Simulation summary

RuAl₂ in Fddd by r2SCAN meta-GGA => atomic volume 14 Å³/atom
Sr₃Mg₂Cu₂P₄ in P3̄m1 by r2SCAN meta-GGA => rms displacement of Sr along c at 298 K 0.087 Å, rms displacement of Sr perpendicular to c at 298 K 0.088 Å, rms displacement of Mg along c at 298 K 0.089 Å, rms displacement of Mg perpendicular to c at 298 K 0.089 Å, rms displacement of Cu along c at 298 K 0.094 Å, rms displacement of Cu perpendicular to c at 298 K 0.097 Å
LaYSb₂O₈ in I4̄ by r2SCAN meta-GGA => largest longitudinal piezoelectric stress constant 0.14 C/m2, largest longitudinal piezoelectric modulus d 1.7 pC/N, maximum piezoelectric strain constant in shear 3.4 pC/N, unsigned hydrostatic piezo coefficient d_h 0.0 pC/N, maximum longitudinal piezoelectric voltage coefficient g_33* 9.7 mV m/N, maximum piezoelectric coupling k² for the thickness mode 0.1 %
BiFeO4 in I41md by r2SCAN+U (remark: may be too low, without LO-TO splitting) => highest phonon frequency ω_max 689 cm-1
Ca₂LaSbO₆ in P2₁/c, conduction-band electrons by r2SCAN with spin–orbit coupling => (PF/τ)_max (300 K, abs(S) ≥ 100 μV/K) 4.0 ×10¹⁰ W/(m K² s)
Cu4CdZnSn2S8 in P-42m by r2SCAN with spin–orbit coupling (remark: The undoped crystal's own electrons and holes change the coefficient by 10 μV/K or more up to 10¹⁹ per cm³ at 600 K and up to 10²⁰ at 900 K, and the second set's often at heavier doping and lower temperature too. Those values, of which some even have their sign reversed, hang on the gap, and on giving electrons and holes the same relaxation time. r2SCAN usually makes a gap too narrow. HSE06 gives these bands a gap of 1.13 eV) => S_a (undoped, 300 K) -359 μV/K, S_a (undoped, 600 K) -162 μV/K, S_a (undoped, 900 K) -107 μV/K, c-axis Seebeck coefficient α_c (undoped, T = 300 K) -404 μV/K, c-axis Seebeck coefficient α_c (undoped, T = 600 K) -195 μV/K, c-axis Seebeck coefficient α_c (undoped, T = 900 K) -141 μV/K
CdI2-type nickel(IV) oxide, conduction-band electrons by HSE06 with spin–orbit coupling => Seebeck coefficient (1e+18 cm⁻³ doping, 300 K) -634 μV/K, Seebeck coefficient (1e+19 cm⁻³ doping, 300 K) -436 μV/K, Seebeck coefficient (1e+20 cm⁻³ doping, 300 K) -243 μV/K, Seebeck coefficient (1e+21 cm⁻³ doping, 300 K) -87 μV/K
AgIn₅Se₄S₄ in P4̄2m by r2SCAN meta-GGA => ordinary refractive index 2.571, refractive index n_c (E ∥ c) 2.552
HgCd₃Te₄ in P4̄3m, conduction-band electrons by r2SCAN with spin–orbit coupling (remark: The undoped crystal's own electrons and holes change the coefficient by 10 μV/K or more up to 10¹⁸ per cm³ at 900 K, and the second set's often at heavier doping and lower temperature too. Those values hang on the gap, and on giving electrons and holes the same relaxation time. r2SCAN usually makes a gap too narrow. HSE06 gives these bands a gap of 0.82 eV) => Seebeck coefficient (1e+18 cm⁻³ doping, 300 K) -148 μV/K, Seebeck coefficient (1e+19 cm⁻³ doping, 300 K) -49 μV/K
β-zirconium nitride iodide, at 600 K by r2SCAN+rVV10 => lattice thermal conductivity κ_L of an individual 100 nm crystallite along the a axis 5.4 W/m-K, intragrain lattice thermal conductivity along b for a grain size of 100 nm 5.4 W/m-K, c-axis lattice thermal conductivity of a single 100 nm grain 0.39 W/m-K
black dioptase (copper(II) metasilicate) by r2SCAN meta-GGA => highest phonon frequency ω_max 1097 cm-1, highest zone-center longitudinal optical phonon frequency 1097 cm-1, ⟨ω_ph⟩ 475 cm-1, Debye temperature Θ_D based on the mean phonon frequency ⟨ω⟩ 912 K, largest gap in the phonon spectrum 61 cm-1, E_ZPE 88.4 meV/atom
stannite-type CZSiS by r2SCAN meta-GGA => energy above the convex hull 0.0 meV/atom, cohesive energy per atom 3.89 eV atom⁻¹, crystallographic density D_x 4.05 g/cm3 [experiment: Cu2ZnSiS4 (orthorhombic wurtz-stannite, Pmn21): density 3.97 g/cm³ (calculated from X-ray cell)]
Nb₂Te₃ in C2/m by r2SCAN+rVV10 => percent change in lattice parameter a per 1% change in volume 0.55, percent change in lattice parameter b per 1% change in volume 0.09, % change in c per 1% change in cell volume 0.12
Tm₂Ni₂Al in Immm by r2SCAN meta-GGA => highest phonon frequency ω_max 318 cm-1, ⟨ω_ph⟩ 150 cm-1, Debye temperature Θ_D based on the mean phonon frequency ⟨ω⟩ 287 K, largest gap in the phonon spectrum 51 cm-1, E_ZPE 27.8 meV/atom, specific heat at constant volume at 298 K 0.245 J/(g K)
half-Heusler LiInSn in F-43m by PBEsol with spin–orbit coupling => T_c using a Morel–Anderson pseudopotential μ* of 0.10 0.00 K, T_c using a Morel–Anderson pseudopotential μ* of 0.16 0.00 K
La₂ZnCoO₆ in R3̄ by r2SCAN+U (remark: without LO-TO splitting) => highest Γ-point phonon frequency 654 cm-1
Ag2TeO5 in Cc by r2SCAN meta-GGA => potential-well depth of the polar phase (upper limit) 29.8 meV/atom, energy difference ΔE (non-polar reference minus polar structure) 29.8 meV/atom
LaAsS in Pnma, conduction-band electrons by HSE06 with spin–orbit coupling => Seebeck coefficient (1e+18 cm⁻³ doping, 300 K) -151 μV/K, Seebeck coefficient (1e+19 cm⁻³ doping, 300 K) -137 μV/K, Seebeck coefficient (1e+20 cm⁻³ doping, 300 K) -31 μV/K
tricalcium tellurate in P2₁/c, at 300 K by r2SCAN meta-GGA => third- to second-order force ratio F_3/F_2 in percent at classical thermal displacements 14, % of heat-carrying phonon scattering from 4ph processes 16, coherences' conductivity κ_C as a percentage of total lattice thermal conductivity 16
tetragonal beta-bismuth trioxide by r2SCAN meta-GGA => largest electro-optic tensor element r_ij 1.89 pm/V, maximum electro-optic figure of merit n³r 25.9 pm/V, largest n³r divided by the dielectric constant along the field 0.65 pm/V
PdSnSe₃ in C2/m, conduction-band electrons by HSE06 with spin–orbit coupling => Seebeck coefficient (1e+18 cm⁻³ doping, 600 K) -533 μV/K, Seebeck coefficient (1e+19 cm⁻³ doping, 600 K) -337 μV/K, Seebeck coefficient (1e+20 cm⁻³ doping, 600 K) -159 μV/K, Seebeck coefficient (1e+21 cm⁻³ doping, 600 K) -73 μV/K
Cu2GaBS4 in I-4 by r2SCAN meta-GGA => Fröhlich coupling constant α for holes 0.588, polaron binding energy E_p (holes) 26 meV, mean longitudinal optical phonon energy 45 meV
MnZrO₄ in P2/c by HSE06 hybrid DFT => electronic dielectric constant 6.07, RI 2.46, optical anisotropy Δn 0.228, sub-bandgap reflectance 0.178, electronic contribution to the polarizability 9.28 Å³ per formula unit
Mg₃₁ZnO₃₂ in Pm3̄m, at 300 K by r2SCAN meta-GGA => lattice thermal conductivity (k_L) 34 W/m-K, κ_lat without phonon-isotope scattering 35 W/m-K, κ_L at 100 nm grain size 16 W/m-K, lattice heat diffusivity 10 mm²/s, volumetric specific heat at constant volume 3.29 MJ/(m³ K), specific-heat-weighted anharmonic phonon linewidth in percent of frequency 0.80
PtGeSeS2 in C2/m, at 300 K by r2SCAN+rVV10 => median mean free path (MFP) of heat-conducting phonons 86 nm, κ-weighted median phonon speed 2.6 km s⁻¹, median relaxation time τ of the heat carriers 31 ps
Cu₂SiSe₃ in Cc, at 300 K by r2SCAN meta-GGA => a-axis lattice thermal conductivity 3.6 W/m-K, lattice thermal conductivity along the b axis 3.6 W/m-K, c-axis lattice thermal conductivity 3.8 W/m-K
AgCuZnSiTe₄ in I4̄ by r2SCAN+rVV10 => one-dimensional r.m.s. amplitude of vibration of silver atoms at 298 K 0.155 Å, one-dimensional r.m.s. amplitude of vibration of copper atoms at 298 K 0.136 Å, one-dimensional r.m.s. amplitude of vibration of zinc atoms at 298 K 0.132 Å, one-dimensional r.m.s. amplitude of vibration of silicon atoms at 298 K 0.104 Å, one-dimensional r.m.s. amplitude of vibration of tellurium atoms at 298 K 0.113 Å
Ba₂ZnHfS₅ in Cmc2₁, at 600 K by r2SCAN+rVV10 => median mean free path (MFP) of heat-conducting phonons 12 nm, κ-weighted median phonon speed 2.0 km s⁻¹, median relaxation time τ of the heat carriers 5.6 ps
Li2BaSi in Pmmn by r2SCAN with spin–orbit coupling (remark: The undoped crystal's own electrons and holes change the coefficient by 10 μV/K or more up to 10²⁰ per cm³ at 300 K, up to 10²⁰ at 600 K and up to 10²⁰ at 900 K, and the second set's often at heavier doping and lower temperature too. Those values hang on the overlap, and on giving electrons and holes the same relaxation time. r2SCAN can close a real gap. HSE06 gives these bands no gap) => S_undoped(300 K) with DOS scattering -4 μV/K, S_undoped(600 K) with DOS scattering -5 μV/K, S_undoped(900 K) with DOS scattering -2 μV/K
Ni₂MnPtO₈ in P2/m by r2SCAN+U (remark: without LO-TO splitting) => highest Γ-point phonon frequency 693 cm-1
YMgAlS₄ in Imma, at 600 K by r2SCAN meta-GGA => 50% thermal conductivity accumulation frequency 50 cm-1, 90% thermal conductivity accumulation frequency 146 cm-1
MgZn2MnS4 in I-42m by r2SCAN and HSE06 => vibrational frequency with the highest IR intensity 271 cm-1, intensity of the strongest infrared line 996 km/mol, total integrated IR intensity 2395 km/mol, frequency of the highest polar LO mode 393 cm-1